Simulation summary

BiSeBr (P6₃mc), 2D sheet, 1L nanosheet / r2SCAN-L / calculated band gap: 1.81 eV [measured: bulk BiSeBr (Pnma): optical gap = 1.54 eV (light polarised E perpendicular to c)]